First-principles data

PBEsol run on uncharged 180° domain wall in an NbOI2-type monolayer of NbOClBr (Cl and Br on alternate bridges, with the metals paired across Cl), started between two pairs of chains, two walls per 4 cells (remark: not checked against measurements; the wall may be at a saddle, and functionals differ widely) finished: wall line energy γDW (negative values indicate a preference for stripes) = 0.26 meV/Å, wall width w from the largest gradient between rows = 4.0 angstrom, peak polar displacement between the walls normalised to that of the uniformly polarised layer = 1